Calculated properties

formula; space group; case; method; electronic DOS in a window of about ±0.2 eV centered on the Fermi energy [states/eV per atom]; energy difference ΔE with respect to the unstrained lattice [meV per atom]; average in-plane stress (tensile positive) [GPa]
Ba2TiNbO6; P4/mmm; +2% biaxial strain in the (001) plane; LDA; 0.223; 12.71; 7.538